Simulation summary

DFT (r2SCAN) gives Pb<sub>2</sub>SiGe<sub>2</sub> (Cm) (cell parameters taken from Sn<sub>2</sub>SiGe<sub>2</sub>) (remark: without LO-TO splitting) a highest-frequency Γ mode without LO–TO splitting of 390 cm^-1.
DFT-PBEsol gives Zr<sub>2</sub>CSb (P6<sub>3</sub>/mmc) (remark: without LO-TO splitting) a highest-frequency Γ mode without LO–TO splitting of 556 cm^-1.
HISS gives Ni<sub>3</sub>Zn<sub>3</sub>Al (R-3m) (remark: without LO-TO splitting) a highest-frequency Γ mode without LO–TO splitting of 327 cm^-1.
DFT-PBEsol predicts that MgZnO2 (P-4m2) (remark: without LO-TO splitting) has a highest-frequency Γ mode without LO–TO splitting of 607 cm^-1.
EAM (force field) gives WCu<sub>5</sub> (C2/m) (remark: without LO-TO splitting) a highest-frequency Γ mode without LO–TO splitting of 255 cm^-1.
SevenNet-0 (machine-learned potential) predicts that ordered In<sub>1.5</sub>Al<sub>0.5</sub>Se<sub>3</sub> (R3) (ε<sub>biax</sub> = -1.5% in the (0001) plane) (remark: without LO-TO splitting) has a highest-frequency Γ mode without LO–TO splitting of 257 cm^-1.
DFT-PBEsol predicts that La<sub>3</sub>Zn<sub>2</sub>Ga (P4/mmm) (ε<sub>biax</sub> = -0.75% in the (100) plane) (remark: without LO-TO splitting) has a highest-frequency Γ mode without LO–TO splitting of 125 cm^-1.
DFT (LDA) gives AgAuZnSiSe<sub>4</sub> (I-4) (remark: without LO-TO splitting) a highest-frequency Γ mode without LO–TO splitting of 405 cm^-1.
HISS predicts that La<sub>2</sub>AsTe (P4/mmm) (remark: without LO-TO splitting) has a highest-frequency Γ mode without LO–TO splitting of 177 cm^-1.
DFT-PBEsol gives Rh<sub>2</sub>In<sub>2</sub>Sn (P-3m1) (ε<sub>biax</sub> = +1.5% in the (0001) plane) (remark: without LO-TO splitting) a highest-frequency Γ mode without LO–TO splitting of 203 cm^-1.
MEAM (force field) gives PtNi (R-3m) (remark: without LO-TO splitting) a highest-frequency Γ mode without LO–TO splitting of 231 cm^-1.
DFT (r2SCAN) gives ordered Ga<sub>0.75</sub>Al<sub>0.25</sub>N (I-42m) (ε_[001] = -1.5%, uniaxial) (remark: without LO-TO splitting) a highest-frequency Γ mode without LO–TO splitting of 720 cm^-1.
DFT (r2SCAN) predicts that CdIn2SnO6 (R3) (remark: without LO-TO splitting) has a highest-frequency Γ mode without LO–TO splitting of 621 cm^-1.
PET-OMat-S (machine-learned potential) gives Ta5Cu (C2/m) (remark: without LO-TO splitting) a highest-frequency Γ mode without LO–TO splitting of 172 cm^-1.
DFT (r2SCAN) gives CdMg<sub>3</sub>S<sub>2</sub>Te<sub>2</sub> (Pm) (ε<sub>biax</sub> = +0.75% in the (001) plane) (remark: without LO-TO splitting) a highest-frequency Γ mode without LO–TO splitting of 347 cm^-1.
PET-MAD-S 1.6 (machine-learned potential) predicts that MoPtAl2 (P4/mmm) (-3% biaxial strain in the (001) plane, other dimensions held) (remark: without LO-TO splitting) has a highest-frequency Γ mode without LO–TO splitting of 418 cm^-1.
rVV10 predicts that Hf<sub>2</sub>SnS<sub>3</sub>Se<sub>3</sub> (P3m1) (ε<sub>biax</sub> = +3% in the (0001) plane) (remark: without LO-TO splitting) has a highest-frequency Γ mode without LO–TO splitting of 305 cm^-1.
hybrid DFT (HSE06) predicts that hexagonal WC (P-6m2) (+2.25% shear strain between [0001] and [11-20]) (remark: without LO-TO splitting) has a highest-frequency Γ mode without LO–TO splitting of 658 cm^-1.
DFT-PBEsol predicts that GaAl<sub>2</sub>BN<sub>4</sub> (Pm) (remark: without LO-TO splitting) has a highest-frequency Γ mode without LO–TO splitting of 888 cm^-1.
PET-OMat-S (machine-learned potential) gives Pb<sub>3</sub>Sn<sub>2</sub>SeTe<sub>4</sub> (R-3m) (ε<sub>biax</sub> = -0.8% in the (11-20) plane) (remark: without LO-TO splitting) a highest-frequency Γ mode without LO–TO splitting of 139 cm^-1.
SevenNet-0 (machine-learned potential) predicts that lead antimonate (C2/m) (cell parameters taken from Ca<sub>2</sub>Sb<sub>2</sub>O<sub>7</sub>) (remark: without LO-TO splitting) has a highest-frequency Γ mode without LO–TO splitting of 846 cm^-1.
DFT-PBEsol predicts that bismuth oxytelluride (I4/mmm) (ε<sub>biax</sub> = +0.8% in the (110) plane) (remark: without LO-TO splitting) has a highest-frequency Γ mode without LO–TO splitting of 398 cm^-1.
DFT (r2SCAN) gives Al<sub>4</sub>PAs<sub>2</sub>Sb (P-4m2) (remark: without LO-TO splitting) a highest-frequency Γ mode without LO–TO splitting of 418 cm^-1.
Stillinger-Weber (force field) predicts that Cd<sub>2</sub>Zn<sub>2</sub>Se<sub>3</sub>Te (Pm) (+2.25% [001]/[010] shear strain) (remark: without LO-TO splitting) has a highest-frequency Γ mode without LO–TO splitting of 307 cm^-1.